## AgAlSSe (R3m, No. 160)
PBEsol results
remark: without LO-TO splitting
highest optical phonon frequency at Γ: 513 cm-1